orthorhombic Rb3AuI2 (Immm) by HSE06 hybrid DFT → unit cell dimension a 5.195 Å, b 7.370 Å, length of lattice vector c 15.61 Å, theoretical density 3.931 g cm⁻³, nearest-neighbor distance averaged over all atoms 3.650 Å
rhombohedral ordered Sn0.875Si0.125 (R3m) by r2SCAN meta-GGA → unit cell dimension a 4.547 Å, length of lattice vector c 44.61 Å, theoretical density 5.358 g cm⁻³, nearest-neighbor distance averaged over all atoms 2.749 Å, smallest first-neighbour distance of silicon 2.610 Å, maximum distance from Si to its first-shell neighbors 2.733 Å
ZnS (P63mc), at 2.5 GPa by r2SCAN meta-GGA → unit cell dimension a 3.773 Å, length of lattice vector c 43.15 Å, theoretical density 4.259 g cm⁻³, nearest-neighbor distance averaged over all atoms 2.310 Å, smallest first-neighbour distance of sulfur 2.310 Å, maximum distance from S to its first-shell neighbors 2.314 Å; vs experiment: ZnS (phase not stated) at ambient pressure: density 4 g/cm³
Zr4Si2CN (P-3m1), -2.25% biaxial strain in the (0001) plane by r2SCAN meta-GGA → unit cell dimension a 3.219 Å, length of lattice vector c 13.75 Å, theoretical density 6.016 g cm⁻³, nearest-neighbor distance averaged over all atoms 2.409 Å, smallest first-neighbour distance of zirconium 2.266 Å, maximum distance from Zr to its first-shell neighbors 2.278 Å
CaBi2HfO6 (R3), -3.6% biaxial strain in the (0001) plane by HSE06 hybrid DFT → unit cell dimension a 5.717 Å, length of lattice vector c 15.38 Å, theoretical density 8.385 g cm⁻³, nearest-neighbor distance averaged over all atoms 2.139 Å, smallest first-neighbour distance of bismuth 2.241 Å, maximum distance from Bi to its first-shell neighbors 2.529 Å
AgLi2LaP2 (P-3m1), +1.5% uniaxial strain along [0001] by HSE06 hybrid DFT → unit cell dimension a 4.257 Å, length of lattice vector c 6.982 Å, theoretical density 4.888 g cm⁻³, nearest-neighbor distance averaged over all atoms 2.655 Å, smallest first-neighbour distance of phosphorus 2.560 Å, maximum distance from P to its first-shell neighbors 3.039 Å
orthorhombic In5PAsSb3 (Imm2), under 1 GPa pressure by HSE06 hybrid DFT → unit cell dimension a 4.454 Å, b 4.455 Å, length of lattice vector c 31.33 Å, theoretical density 5.583 g cm⁻³, nearest-neighbor distance averaged over all atoms 2.707 Å, mean distance between the indium site and the 4 closest atoms 2.725 Å
tetragonal LaRu2AsP (I4mm) by r2SCAN meta-GGA → unit cell dimension a 4.093 Å, length of lattice vector c 10.99 Å, theoretical density 8.062 g cm⁻³, nearest-neighbor distance averaged over all atoms 2.526 Å
orthorhombic MnCoRuSn (Pmmm) by GGA-PBEsol → unit cell dimension a 3.134 Å, b 4.180 Å, length of lattice vector c 4.239 Å, theoretical density 9.978 g cm⁻³, nearest-neighbor distance averaged over all atoms 2.612 Å
rhombohedral RbLaIn2Br6 (R3) by r2SCAN meta-GGA → unit cell dimension a 8.344 Å, length of lattice vector c 20.62 Å, theoretical density 3.740 g cm⁻³, nearest-neighbor distance averaged over all atoms 3.057 Å
monoclinic SrTiO3 (P21/m) by r2SCAN meta-GGA → unit cell dimension a 5.807 Å, b 3.863 Å, length of lattice vector c 7.836 Å, theoretical density 3.729 g cm⁻³, nearest-neighbor distance averaged over all atoms 1.951 Å, angle β between the conventional lattice vectors a and c 111.6 °; vs experiment: SrTiO3 (cubic perovskite, Pm-3m): density 5.118 g/cm³ (ceramic, X-ray (theoretical) density from measured unit cell volume, X-ray diffraction)
GaAl2P3 (I-4m2), +2% biaxial strain in the (001) plane by r2SCAN meta-GGA → unit cell dimension a 3.943 Å, length of lattice vector c 16.07 Å, theoretical density 2.879 g cm⁻³, nearest-neighbor distance averaged over all atoms 2.382 Å, smallest first-neighbour distance of gallium 2.386 Å, maximum distance from Ga to its first-shell neighbors 2.386 Å
cubic Cs2CdGeCl6 (Fm-3m) by HSE06 hybrid DFT → unit cell dimension a 10.61 Å, theoretical density 3.693 g cm⁻³, nearest-neighbor distance averaged over all atoms 2.870 Å
antifluorite Rb2O by r2SCAN meta-GGA → unit cell dimension a 6.759 Å, theoretical density 4.021 g cm⁻³, nearest-neighbor distance averaged over all atoms 2.927 Å; vs experiment: a = 6.74 Å (fluorite, X-ray diffraction), density 4 g/cm³ (cubic, 298 K)
monoclinic MnPtNi2 (C2/m) by r2SCAN meta-GGA → unit cell dimension a 5.223 Å, b 5.225 Å, length of lattice vector c 3.681 Å, theoretical density 12.15 g cm⁻³, nearest-neighbor distance averaged over all atoms 2.607 Å, mean Pt–neighbor distance (12 nearest neighbors) 2.609 Å
L12 NbRh3 by r2SCAN meta-GGA → unit cell dimension a 3.866 Å, theoretical density 11.54 g cm⁻³, nearest-neighbor distance averaged over all atoms 2.734 Å; vs experiment: a = 3.865 Å (L1_2)